DFT results

Compound; Case; Functional; Remark; Result
3-layer stack of InSe in AbbA CaaC AbbA stacking; planes listed from the bottom, A/B/C for anions, doped via symmetric top and back gates, Fermi-Dirac smearing of 300 K, atomic coordinates frozen; LDA; not checked against measurements; "carrier fraction in layer 1 (counted from the bottom) at 0.3×10¹³ cm⁻² hole doping 0.26; carrier fraction in layer 2 (counted from the bottom) at 0.3×10¹³ cm⁻² hole doping 0.48; carrier fraction in layer 3 (counted from the bottom) at 0.3×10¹³ cm⁻² hole doping 0.26; carrier fraction in layer 1 (counted from the bottom) at 0.3×10¹³ cm⁻² electron doping 0.33; carrier fraction in layer 2 (counted from the bottom) at 0.3×10¹³ cm⁻² electron doping 0.34; carrier fraction in layer 3 (counted from the bottom) at 0.3×10¹³ cm⁻² electron doping 0.33"
a 3-layer stack of BN in Ab Bc Ab stacking; sites lettered from the bottom, anions in capitals, doped by two symmetric gates, carriers at 300 K, atoms held fixed; rev-vdW-DF2; not checked against measurements; "carrier fraction in layer 1 (counted from the bottom) at 0.3×10¹³ cm⁻² hole doping 0.46; carrier fraction in layer 2 (counted from the bottom) at 0.3×10¹³ cm⁻² hole doping 0.07; carrier fraction in layer 3 (counted from the bottom) at 0.3×10¹³ cm⁻² hole doping 0.46"
3-layer MoSe2 with AbA CaC AbA stacking; planes listed from the bottom, A/B/C for anions, doped via symmetric top and back gates, Fermi-Dirac smearing of 300 K, atomic coordinates frozen; rev-vdW-DF2; not checked against measurements; "carrier fraction in layer 1 (counted from the bottom) at 0.3×10¹³ cm⁻² hole doping 0.22; carrier fraction in layer 2 (counted from the bottom) at 0.3×10¹³ cm⁻² hole doping 0.56; carrier fraction in layer 3 (counted from the bottom) at 0.3×10¹³ cm⁻² hole doping 0.22; carrier fraction in layer 1 (counted from the bottom) at 0.3×10¹³ cm⁻² electron doping 0.23; carrier fraction in layer 2 (counted from the bottom) at 0.3×10¹³ cm⁻² electron doping 0.54; carrier fraction in layer 3 (counted from the bottom) at 0.3×10¹³ cm⁻² electron doping 0.23"
3-layer stack of H-MoTe2 in AbA BcB AbA stacking; planes listed from the bottom, A/B/C for anions, doped via symmetric top and back gates, Fermi-Dirac smearing of 300 K, atomic coordinates frozen; LDA; not checked against measurements; "carrier fraction in layer 1 (counted from the bottom) at 0.3×10¹³ cm⁻² hole doping 0.22; carrier fraction in layer 2 (counted from the bottom) at 0.3×10¹³ cm⁻² hole doping 0.56; carrier fraction in layer 3 (counted from the bottom) at 0.3×10¹³ cm⁻² hole doping 0.22; carrier fraction in layer 1 (counted from the bottom) at 0.3×10¹³ cm⁻² electron doping 0.31; carrier fraction in layer 2 (counted from the bottom) at 0.3×10¹³ cm⁻² electron doping 0.39; carrier fraction in layer 3 (counted from the bottom) at 0.3×10¹³ cm⁻² electron doping 0.31"